tetragonal Ba2GaO3Cl in #129 by r2SCAN -> E_form -2.66 eV atom⁻¹
cubic IrLiIn2 in #225 by BEEF-vdW -> E_form -0.28 eV atom⁻¹